{"compound": "Bi4CaS7", "space_group": "Cm, No. 8", "method": "HSE06 + spin-orbit coupling", "intrinsic carrier concentration n_i at T = 600 K [cm⁻³]": 2.3e+15, "intrinsic carrier concentration n_i at T = 900 K [cm⁻³]": 1.5e+17}
{"compound": "Nb2PdO6", "space_group": "C2/c, No. 15", "method": "r2SCAN", "Pd-projected mean phonon frequency [cm^-1]": 187, "Nb-projected mean phonon frequency [cm^-1]": 243, "O-projected mean phonon frequency [cm^-1]": 438}
{"compound": "Ca3Si2O7", "space_group": "P21/c, No. 14", "system": "600 K", "method": "r2SCAN", "lattice thermal conductivity [W/m-K]": 1.3, "κ_L (isotopically pure) [W/m-K]": 1.3, "lattice contribution to the thermal conductivity with 100 nm grains [W/m-K]": 1.3, "lattice thermal diffusivity (D_lat) [mm²/s]": 0.47, "C_V [MJ/(m³ K)]": 2.76, "heat-capacity-weighted relative anharmonic linewidth (% of phonon frequency)": 7.9}
{"compound": "Co2Ca3O6", "space_group": "C2/c, No. 15", "method": "r2SCAN+U", "remark": "without LO-TO splitting", "highest optical phonon frequency at Γ [cm^-1]": 657}
{"compound": "MnNa6O4", "space_group": "P63mc, No. 186", "method": "r2SCAN+U and HSE06", "maximum thickness-shear-mode (TSM) coupling coefficient k² [%]": 1.6, "maximum e_31,f of a clamped film [C m⁻²]": 0.26, "highest piezoelectric harvester figure of merit [GPa]": 0.85}
{"compound": "LiTiO5As", "space_group": "Pnma, No. 62", "method": "r2SCAN", "volume [A^3/atom]": 12}
{"compound": "AgY3SiS7", "space_group": "P63, No. 173", "method": "r2SCAN", "Ag-projected mean phonon frequency [cm^-1]": 115, "Y-projected mean phonon frequency [cm^-1]": 128, "Si-projected mean phonon frequency [cm^-1]": 394, "S-projected mean phonon frequency [cm^-1]": 247}
{"compound": "Al5Co4Fe", "space_group": "P4/mmm, No. 123", "method": "r2SCAN", "u_rms,∥c(Fe, 298 K) [Å]": 0.059, "u_rms,⊥c(Fe, 298 K) [Å]": 0.066, "u_rms,∥c(Co, 298 K) [Å]": 0.060, "u_rms,⊥c(Co, 298 K) [Å]": 0.057, "u_rms,∥c(Al, 298 K) [Å]": 0.065, "u_rms,⊥c(Al, 298 K) [Å]": 0.061}
{"compound": "ordered Ba0.5Sr0.5S", "space_group": "P4/nmm, No. 129", "system": "600 K", "method": "r2SCAN+rVV10", "ω at 50% κ_ph accumulation [cm^-1]": 46, "ω at 90% κ_ph accumulation [cm^-1]": 108}
{"compound": "ZnMn3O7", "space_group": "R-3", "method": "r2SCAN+U", "rms atomic displacement of zinc per Cartesian direction at 298 K [Å]": 0.079, "rms atomic displacement of manganese per Cartesian direction at 298 K [Å]": 0.064, "rms atomic displacement of oxygen per Cartesian direction at 298 K [Å]": 0.076}
{"compound": "Sr3Fe2Se6O18", "space_group": "R-3c, No. 167", "method": "r2SCAN+U", "u_rms,∥c(Sr, 298 K) [Å]": 0.109, "u_rms,⊥c(Sr, 298 K) [Å]": 0.091, "u_rms,∥c(Fe, 298 K) [Å]": 0.094, "u_rms,⊥c(Fe, 298 K) [Å]": 0.080, "u_rms,∥c(Se, 298 K) [Å]": 0.094, "u_rms,⊥c(Se, 298 K) [Å]": 0.091}
{"compound": "lecontite (NH4NaSO4·2H2O)", "method": "r2SCAN", "NLO coefficient d_powder [pm/V]": 0.12, "max. d_SHG (all polarizations parallel) [pm/V]": 0.16, "nonlinear optical Miller delta δ_M [pm/V]": 0.077}